DFT results

According to PET-OMat-S (machine-learned potential), trigonal SrMg2N2 (P-3m1, no. 164) (+0.75% strain applied along the [1-100] axis) has a strain energy per atom of 0.415 meV atom⁻¹ and a uniaxial stress (tension positive) of 1.221 GPa.